BaCu4O4Sr in I-4m2; WC (remark: doubtful: it includes the strain energy of another functional's geometry); mixing enthalpy with respect to I41/amd SrCu2O2 and I41/amd BaCu2O2: 7.983 meV/atom